Crystal, Symmetry, System, observed, Functional, Remark, Result
MoWTe4, -, "freestanding sheet, in-plane strain: +1.6%, biaxial", -, r2SCAN, without LO-TO splitting, ω_max(Γ) 280 cm⁻¹
trigonal ZnMgO2, P3m1, under biaxial strain of +1.5% in the (0001) plane, -, PBE, -, low-frequency dielectric constant 8.2
tetragonal AlIn2As3, I-4m2, constrained to the In2AlP3 lattice, -, PET-MAD-S 1.6 (machine-learned potential), -, compression modulus 93 GPa
trigonal ScGe2SbS5, P3m1, -, -, GLLB-SC, -, average electron effective mass 0.74 m_0
Ta3NbRu4, I4/mmm, -, -, MACE-MPA-0 (machine-learned potential), -, average volume per atom 16.2 Å³/atom
C15 Ir2Sc, -, -, a = 7.346 Å (C15 Cu2Mg type), PBE, -, lattice parameter a 7.406 Å; density 14.04 g cm⁻³; average nearest-neighbor distance ⟨dNN⟩ 2.769 Å; shortest Ir–X distance (X in the first shell) 2.618 Å; maximum first-shell Ir–neighbour separation r_max 2.618 Å
In2O3, P3121, +1% biaxial strain in the (11-20) plane, -, PBEsol, doubtful: the gap is so narrow that the bands may be inverted, hole effective mass (harmonic mean over directions) 2.005 m_0
monoclinic Sn2Cd2S3Se, Cm, at a pressure of 6 GPa, -, MACE-MPA-0 (machine-learned potential), -, average volume per atom 21.8 Å³/atom
SrNb2O6, P4/mmm, +1.5% biaxial strain in the (001) plane, -, PBEsol, -, minimum optical phonon frequency ω_min at the Γ point (imaginary modes negative) -195.7 cm⁻¹; ε∞ (isotropic average) 6.185; n∞ (orientational average) 2.487; double refraction (ne − no) -0.023
Sn3GeTe4, Pm-3m, -, -, r2SCAN, doubtful: it includes the strain energy of another functional's geometry, E_form -0.17 eV per atom
hexagonal YTe, P-6m2, -, YTe (phase not stated): bulk modulus 67 GPa, PET-OMAD-S (machine-learned potential), -, compression modulus 64 GPa
orthorhombic NiCo5Fe6, Cmmm, under biaxial strain of -0.5% in the (001) plane, -, r2SCAN, -, maximum first-shell Co–neighbour separation r_max 2.464 Å; lattice strain Δd/d0 of the (001) planes 0.638 %